A freestanding sheet of HfSSe [P3m1] (2 layers) was studied in PBE+D3(BJ), where its ionization energy equals 5.7 eV.
Within PBEsol, the (100) facet of ordered In₀.₅Ga₀.₅P [Pmn2₁] (6.0 Å film) is found to have an ionization energy of 5.4 eV.